formula  case  functional  reactant Ga-N distance to the leaving group [Å]  sum of Wiberg-Mayer bond orders to the leaving ligand  relaxed bond stiffness (inverse compliance) of the bond being cleaved [N/m]  net Bader charge on the leaving group in the reactant [e]  ΔE_elec for dissociation into unrelaxed fragments [kJ mol⁻¹]
gas-phase reaction GaCl2(NSi2H6) → GaCl2 + NSi2H6  NSi2H6: disilylamido  PBE0-D3(BJ)  1.809  0.92  360  -0.51  388
the gas-phase reaction GaMe2(NSi2H6) → GaMe2 + NSi2H6  NSi2H6: disilylamido  PBE0-D3(BJ)  1.865  0.87  278  -0.61  431